Compound  Case  Functional  Remark  Result
Ge(111) with a monolayer of H (one on each outermost Ge atom)  etch step (*Ge)2Ge(OH)2 + HF(g) → (*Ge)GeF(OH)2 + *GeH (HF breaking the Ge-Ge back bond; once the site has reacted with 1 H2O), cell area 1.25 nm²  transition-state theory on RPBE//r2SCAN+rVV10  r2SCAN+rVV10 missed its lab check on barriers; a higher saddle may lie on the way  log₁₀[r(1 Torr, 25 °C)/s⁻¹] for reaction from the gas phase (r per free site) -21.1; log₁₀[r(1 Torr, 250 °C)/s⁻¹] for reaction from the gas phase (r per free site) -11.0; log₁₀[r(1 Torr, 600 °C)/s⁻¹] for reaction from the gas phase (r per free site) -5.5; log10 k (k in s⁻¹, reaction from the adsorbed state, 25 °C) -16.2; log10 k (k in s⁻¹, reaction from the adsorbed state, 250 °C) -3.7; log10 k (k in s⁻¹, reaction from the adsorbed state, 600 °C) 3.0
elemental silicon-I  (F_i–Au_Si) defect complex, global-minimum configuration found for each charge state  DFT (r2SCAN)  -  minimum eigenvalue of the elastic dipole tensor P(q = +1), electron chemical potential at the VBM (positive for a defect that expands the host) 0.9 eV; middle eigenvalue of the elastic dipole tensor, charge state +1, E_F at the valence band maximum (positive for lattice expansion) 7.6 eV; most positive principal value of the elastic dipole tensor for charge state +1, Fermi level pinned at the VBM (positive for an expansive defect) 19.1 eV